crystal & system & method & remark & half the slab's total excess 2D stress along the 5.04 Å lattice vector (tensile positive) [N/m] & excess in-plane normal force per unit width per face perpendicular to the 5.04 Å cell edge (positive in tension) [N/m] & absolute off-diagonal in-plane component of the excess stress tensor per face, with one axis along the 5.04 Å cell edge [N/m] \\
\hline
free-standing Hf0.5Zr0.5O2 slab (parent phase: polar orthorhombic Pca21, orientation: (001), cation layers: 7) & polar axis c, Hf and Zr in alternate planes, bare, faces named by its polarization as cut & r2SCAN+rVV10 & not checked against measurements; the film left that phase as it relaxed, and what it became depends on the search & 0.50 & 4.58 & 0.21 \\